DFT results

At the rev-vdW-DF2 level, the reaction Ru(dmbd)(CO)3* → Ru(CO)3* + dmbd* on Ru(0001) precovered with 1.3 dmbd per nm² (1.59 nm² cell, dmbd: 2,3-dimethylbutadiene) (remark: this method missed its lab check on clean surfaces' barriers; a ligand is bound by another atom than usual; a lower path may have been missed; only an estimate, as no saddle converged) shows an activation barrier from the adsorbed reactant of 1.35 eV.

According to r2SCAN+rVV10//rev-vdW-DF2, the reaction HCHO* → CH2* + O* on Mo(321) (remark: the same calculation in rev-vdW-DF2 missed its lab check) has an activation barrier from the adsorbed reactant of 0.25 eV and an energy of the transition state relative to the gas-phase reactant of -2.59 eV.